CdHg3Ge2Te8 in C2, no. 5 | PET-MAD-S 1.6 (machine-learned potential) | formation energy -0.2 eV per atom
RuNi4 in Immm, no. 71 | r2SCAN | density of states within about 0.2 eV of the Fermi level 1.429 states/eV per atom
Zr2S3 in P-31c, no. 163, neutral interstitial xenon (Xe_i), in the sulfur-rich limit, using a cell of 40 atoms | HSE06 (remark: doubtful: it includes the strain energy of another functional's geometry) | formation energy 5.6 eV
MnNiSn(11-20) in P63/mmc, no. 194, 6.5-Å-thick slab | r2SCAN | mean distance to the nearest neighbour 2.604 Å | distance between the film's outermost nuclei 4.779 Å | shortest distance between two atoms 2.458 Å
Pb2CdSe3(10-10) in P-3m1, no. 164, 10.9-Å-thick slab | mBEEF | ionization energy 5.2 eV
ZrTiSe3Te in P3m1, no. 156, gallium substitutional on titanium (Ga_Ti), substituted fraction x = 1/4 | HSE12s | density of states within about 0.4 eV of the Fermi level 0.125 states/eV per atom
Sc4TiAl3 in P4/mmm, no. 123, neutral vacant scandium site (Va_Sc), 32 atoms/cell | PBEsol | mean outward shift of the defect site's first shell of neighbours -0.204 Å | largest shift of a host atom 0.349 Å
Ba3VO5 in I4/mcm, no. 140 | PBEsol | density of states within about 0.4 eV of the Fermi level 0.345 states/eV per atom | spin polarisation near the Fermi level 82.13 % | largest spin moment on one atom 0.655 μB
In2Ga2N3As in Cm, no. 8, neutral vacant indium site (Va_In) (next to 2 N), 32-atom cell, chemical potentials of the pure elements | PET-MAD-S 1.6 (machine-learned potential) | formation energy 0.7 eV
Ba2Au6Ge3(10-10) in P-62m, no. 189, 13.6-Å-thick slab | HSE06 | computed band gap 0.0 eV
Ta8Mo(101) in I4/mmm, no. 139, 12.3-Å-thick slab | vdW-DF-C09 (remark: doubtful: it includes the strain energy of another functional's geometry) | surface energy 3.3 J/m²
K2HgCl4(001) in C2/m, no. 12, 20.6-Å-thick slab | HSEsol | electron affinity 2.9 eV
La4YGa5(110) in P4/mmm, no. 123, 7.8-Å-thick slab | HSE06 (remark: doubtful: it includes the strain energy of another functional's geometry) | surface energy 1.0 J/m²
Ni3InSnSe2 in R-3m, no. 166, neutral vacant tin site (Va_Sn), 28 atoms/cell | AM05 | density of states within about 0.4 eV of the Fermi level 0.555 states/eV per atom
MgPd3Au3(10-11) in P63/m, no. 176, 7.6-Å-thick slab | PBEsol | density of states within about 0.2 eV of the Fermi level 0.371 states/eV per atom
ZrNb4Mn5(110) in P4/mmm, no. 123, 8.6-Å-thick slab | HSE06 (remark: doubtful) | work function 4.2 eV
Cs3RbCu2P2 in Pm, no. 6, neutral vacant rubidium site (Va_Rb), 32-atom cell, chemical potentials of the pure elements | r2SCAN | formation energy 0.8 eV
ScNi4Pt in Cmmm, no. 65 | r2SCAN | volume 13 Å³ per atom
SbSeCl in P3m1, sheet, 3 layers | rVV10 (remark: doubtful) | electron affinity 4.6 eV
In3SbTe2 in Immm, no. 71 | HSE06 | density of states within about 0.2 eV of the Fermi level 0.258 states/eV per atom
InSbSe in Pm, no. 6, sheet, 4 monolayers | rVV10 (remark: doubtful) | ionization energy 3.9 eV
Zr2Sn in I4/mcm, no. 140, neutral vacant tin site (Va_Sn), 24 atoms/cell | N12 | density of states within about 0.4 eV of the Fermi level 0.774 states/eV per atom
TaMn2Fe2Cd in C2 | PBEsol | density of states within about 0.4 eV of the Fermi level 0.957 states/eV per atom | spin polarisation near the Fermi level 22.49 % | largest spin moment on one atom 1.446 μB | energy of mixing from TaFe4Cd and TaMn4Cd in the F-43m structure 7.433 meV/atom
Nb3MoN4 in P-6m2, B substituting for N (next to 6 Nb), 1 in 16 | r2SCAN+SOC | density of states within about 0.4 eV of the Fermi level 0.342 states/eV per atom